First-principles data

When Ga$_5$N$_2$As$_2$Sb (R3m) (biaxial ε$_∥$ = +1%, (0001) plane) is calculated with HSE12s, the energy relative to the unstrained cell is 2.090 meV/atom and the mean in-plane stress, positive in tension is 1.726 GPa.
We ran WC on AlCoMn$_2$ (F-43m) ((110) biaxial strain, ε$_∥$ = +3%, ε$_⊥$ = 0) and found that its largest spin moment on one atom is 3.306 μB.